Simulation summary

## ZrAs2 [Pnma], neutral As vacancy (8-fold site), 24-atom cell
LDA results
density of states N(E) averaged over approximately EF ± 0.4 eV: 0.256 states/eV per atom